Calculated properties

In₄Al₂Sb₃As₃ in P3m1 was studied in LDA, where its mean atomic volume equals 28.6 A^3/atom.